First-principles data

crystal	system	functional	remark	result
bond scission of adsorbed CH3CH that gives CH2CH* and H* on iridium (111)	-	r2SCAN+rVV10//rev-vdW-DF2	the same calculation in rev-vdW-DF2 missed its lab check	reaction barrier measured from the adsorbed reactant 0.29 eV
hydroxylated m-HfO2(-111) with 2.3 terminal and 2.3 bridging OH groups per nm²	reaction O-H* + Ti(OiPr)4 → O-Ti(OiPr)3* + iPrOH (first ligand exchange), periodic surface cell, 1.31 nm²	r2SCAN+rVV10	-	Bader net atomic charge on the reacting H atom, transition state 0.64 e; Bader net atomic charge on the reacting Ti atom, transition state 2.33 e